Computed values

amorphous In63Sn27Zn10 oxide by r²SCAN (remark: a learned potential made the glass) => total dielectric constant (electronic + ionic) 15.9
ZrAlOxNy glass (Zr:Al = 66:34, O:N = 78:22) by r²SCAN with HSE06's shift (remark: a learned potential made the glass) => theoretical optical band gap Eg from the Tauc plot 3.86 eV, refractive index n at λ = 633 nm 2.201
Hf0.67Si0.18Bi0.15O1.925 glass by r²SCAN+rVV10 (remark: a learned potential made the glass) => mass density (ρ) 7.994 g cm⁻³, modulus of elasticity in tension 107 GPa, average cation CN 5.71, average bond distance 2.073 Å, ΔE_form -3.25 eV per atom
Ge0.4Te0.22Se0.38 glass by r²SCAN with HSE06's shift (remark: a learned potential made the glass; this method failed a lab check: Tauc gap, between like materials) => theoretical optical band gap Eg from the Tauc plot 0.707 eV
ZrHfOxNy glass (Zr:Hf = 64:36, O:N = 66:34) by r²SCAN+rVV10 (remark: a learned potential made the glass) => mass density (ρ) 7.120 g cm⁻³, modulus of elasticity in tension 149 GPa, average cation CN 6.09, average bond distance 2.144 Å, ΔE_form -2.95 eV per atom
amorphous Si58Mg33Y9 oxide by r²SCAN+rVV10 (remark: a learned potential made the glass) => mass density (ρ) 2.896 g cm⁻³, modulus of elasticity in tension 87.4 GPa, average cation CN 4.45, average bond distance 1.848 Å, ΔE_form -3.06 eV per atom
amorphous As35Sb25Se40 by HSE06 (remark: a learned potential made the glass) => theoretical energy gap excluding band tails 1.73 eV
amorphous Al55Si45 oxynitride with 42% N by r²SCAN (remark: a learned potential made the glass) => total dielectric constant (electronic + ionic) 8.12
Si0.48Al0.32B0.2O1.74 glass by r²SCAN (remark: a learned potential made the glass) => total dielectric constant (electronic + ionic) 4.48
Zn0.7In0.13Ga0.12Sn0.05O1.175 glass by r²SCAN with HSE06's shift (remark: a learned potential made the glass) => refractive index n at λ = 633 nm 2.070
amorphous Ge13Se50Te37 by r²SCAN (remark: a learned potential made the glass) => total dielectric constant (electronic + ionic) 17.6
amorphous Si65Mg28La7 oxide by r²SCAN (remark: a learned potential made the glass) => total dielectric constant (electronic + ionic) 6.38
Ge0.27Te0.17Se0.56 glass by r²SCAN with HSE06's shift (remark: a learned potential made the glass; this method failed a lab check: Tauc gap, between like materials) => theoretical optical band gap Eg from the Tauc plot 1.36 eV
amorphous Ti56Al44 oxide by r²SCAN with HSE06's shift (remark: a learned potential made the glass) => theoretical optical band gap Eg from the Tauc plot 4.18 eV, refractive index n at λ = 633 nm 2.128
amorphous Si70La16Al14 oxide by r²SCAN (remark: a learned potential made the glass) => energy of formation per atom -3.071 eV per atom
SiAlBaOxNy glass (Si:Al:Ba = 70:23:7, O:N = 35:65) by r²SCAN (remark: a learned potential made the glass) => total dielectric constant (electronic + ionic) 8.86